rev-vdW-DF2//r2SCAN+rVV10 run on amorphous SiO2 with 4.1×10¹⁴ OH/cm², reaction O-H* + Si(nPr)Cl3 → O-Si(nPr)Cl2* + HCl (first ligand exchange), 1.45 nm² cell (remark: not checked against measurements; one patch of a glass that a learned potential made) finished: adsorption energy before reaction (negative if bound) = -0.73 eV, reaction energy (from the separated reactants to the separated products) = -0.32 eV, reaction energy (from the separated reactants to the separated products, at the best site found) = -0.65 eV, reaction energy (from the separated reactants to the adsorbed products, before desorption) = -0.61 eV, desorption energy of the gaseous product = 0.29 eV